Calculated properties

- OH-terminated amorphous SiO₂ (4.1 OH nm⁻²), reaction O-H* + O-InEt2* → (O)2InEt* + C2H6 (later ligand exchange; following O-H* + InEt3 → O-InEt2* + C2H6; the grafted In is bonded to one O and one OH of the surface), lateral cell size 1.45 nm²: transition-state theory on rev-vdW-DF2//r²SCAN+rVV10 (remark: r2SCAN+rVV10 missed its lab check on barriers; one patch of a glass that a learned potential made) decadic logarithm of the unimolecular rate constant in s⁻¹ for barrier crossing at 100 °C -3.1, decadic logarithm of the unimolecular rate constant in s⁻¹ for barrier crossing at 200 °C 0.3, decadic logarithm of the unimolecular rate constant in s⁻¹ for barrier crossing at 300 °C 2.6, decadic logarithm of the unimolecular rate constant in s⁻¹ for barrier crossing at 400 °C 4.2